| compound | symmetry | functional | L* value | CIELAB a* | CIELAB b* | chroma in the CIE L*a*b* colour space |
|---|---|---|---|---|---|---|
| CdPbTl4O8 | No. 160 | DFT (r2SCAN) | 37 | 0.00 | -19 | 19 |
| AlIn4Mg3Sr2 | No. 115 | DFT (r2SCAN) | 80 | -4 | -6 | 7 |
| Sn4IrLi | No. 140 | DFT (r2SCAN) | 81 | 1 | 0.00 | 1 |
| W7Ta | No. 229 | DFT (r2SCAN) | 79 | 2 | 2 | 3 |
| HfPdZn4 | P6/mmm | DFT (r2SCAN) | 77 | -3 | 7 | 8 |
| Zn7PdSr2 | No. 115 | DFT (r2SCAN) | 89 | -1 | 10 | 10 |
| In3PtPdSc3 | No. 174 | DFT (r2SCAN) | 79 | 1 | 8 | 8 |
| InTiHf6 | No. 123 | DFT (r2SCAN) | 81 | -2 | 5 | 6 |
| In3Zn3Sc2 | No. 187 | DFT (r2SCAN) | 82 | 0.00 | 6 | 6 |
| Hf5CN4 | R-3m | DFT (r2SCAN) | 94 | -7 | 33 | 34 |
| AuTi2C | No. 166 | DFT (r2SCAN) | 72 | -8 | 1 | 8 |
| ZrHf2Mg2 | No. 139 | DFT (r2SCAN) | 82 | 3 | 0.00 | 3 |
| SnRh2Sc | No. 139 | DFT (r2SCAN) | 73 | 1 | 3 | 3 |
| In2Rh2Ba | No. 129 | DFT (r2SCAN) | 81 | -2 | 6 | 6 |
| Mg4RhPd3 | R-3m | DFT (r2SCAN) | 82 | 2 | 3 | 3 |
| IrRuLa2B2N2 | No. 115 | DFT (r2SCAN) | 71 | 8 | 8 | 11 |
| MoYN2 | No. 62 | DFT (r2SCAN) | 67 | 0.00 | -3 | 3 |
| In4PtRhSc2 | No. 38 | DFT (r2SCAN) | 77 | 1 | -3 | 3 |
| Ca2Pd2Zn | C2/c | DFT (r2SCAN) | 80 | 2 | 12 | 12 |
| RuGe2 | C2/m | DFT (r2SCAN) | 76 | 1 | -1 | 1 |
| tetragonal indium monotelluride | No. 140 | r2SCAN+rVV10 | 74 | -2 | -6 | 6 |
| Y3Ru2Sn3 | C2/m | DFT (r2SCAN) | 77 | 0.00 | 2 | 2 |
| Pt3YSi | No. 99 | DFT (r2SCAN) | 80 | 1 | 5 | 5 |
| Zn11Y3 | No. 71 | DFT (r2SCAN) | 80 | 3 | -1 | 3 |